First-principles data

According to r²SCAN+D3(BJ)-ATM, Ga substituting for Ge in Cu2ZnGeTe4 in I-4 (1 in 5) has a substitution energy of -1.0 eV.